First-principles data

interstitial oxygen in amorphous InGaZnO4, average over sites
functional: HISS + transition-state theory with r²SCAN prefactors
remark: a learned potential made the glass; not checked against measurements; it may sooner change its charge at most sites; a lower hop is often missed
log₁₀(k/s⁻¹) for lowest-barrier transfer of the O–O bond to a new O pair, q = 0, 100 °C: -9.2
log₁₀(k/s⁻¹) for lowest-barrier transfer of the O–O bond to a new O pair, q = 0, 250 °C: -2.9
log₁₀(k/s⁻¹) for lowest-barrier transfer of the O–O bond to a new O pair, q = 0, 400 °C: 0.6

H_i in a-In-Mg-Zn-O (In:Mg:Zn = 3:1:2), average over sites
functional: HSE06 (relaxed in HSE06) + transition-state theory with r²SCAN prefactors
remark: a learned potential made the glass; not checked against measurements
log10 of the proton hop rate (s⁻¹) to another O, lowest-barrier hop, charge state +1, 100 °C: 6.4
log10 of the proton hop rate (s⁻¹) to another O, lowest-barrier hop, charge state +1, 250 °C: 8.2
log10 of the proton hop rate (s⁻¹) to another O, lowest-barrier hop, charge state +1, 400 °C: 9.1

chlorine-on-oxygen substitutional defect in amorphous indium-gallium-zinc oxide (In:Ga:Zn molar ratio of 5:1:3), average over sites
functional: DD-PBE0 + transition-state theory with r²SCAN prefactors
remark: a learned potential made the glass; not checked against measurements; a lower hop is often missed; one hop doesn't show how mobile it is
log₁₀(k/s⁻¹) for the lowest-barrier Cl hop to another site, q = +1, 100 °C: -4.4
log₁₀(k/s⁻¹) for the lowest-barrier Cl hop to another site, q = +1, 250 °C: 0.6
log₁₀(k/s⁻¹) for the lowest-barrier Cl hop to another site, q = +1, 400 °C: 3.3

interstitial hydrogen in amorphous indium titanium oxide (In:Ti = 5:1), average over sites
functional: HSE06 + transition-state theory with r²SCAN prefactors
remark: a learned potential made the glass; not checked against measurements; only 5 of 18 sites gave a value
log10(k/s⁻¹) for the lowest-barrier M–H → hydroxyl conversion at 100 °C, q = -1: 3.1
log10(k/s⁻¹) for the lowest-barrier M–H → hydroxyl conversion at 250 °C, q = -1: 6.0
log10(k/s⁻¹) for the lowest-barrier M–H → hydroxyl conversion at 400 °C, q = -1: 7.7

one F atom replacing one O atom in amorphous In-Zn oxide (In:Zn atomic ratio 1:5), average over sites
functional: HSE06 (relaxed in HSE06) + transition-state theory with r²SCAN prefactors
remark: a learned potential made the glass; not checked against measurements; a lower hop is often missed; one hop doesn't show how mobile it is
log₁₀(k/s⁻¹) for the lowest-barrier F hop to another site, q = +1, 100 °C: -9.0
log₁₀(k/s⁻¹) for the lowest-barrier F hop to another site, q = +1, 250 °C: -2.7
log₁₀(k/s⁻¹) for the lowest-barrier F hop to another site, q = +1, 400 °C: 0.7